DFT results

Cd2AuGaSe4 (I-42m), keeping the Mg2AuGaSe4 lattice by DFT (r2SCAN) -> mean nearest-neighbour distance 2.467 Å, average of the 4 shortest interatomic distances from the Cd site 2.604 Å